When CaYAuAg (F4̄3m, no. 216) is calculated with PBEsol, the ΔEf is -0.6 eV/atom.

When InGaSe3 (Cmc21) is calculated with rVV10, the ΔEf is -0.5 eV/atom.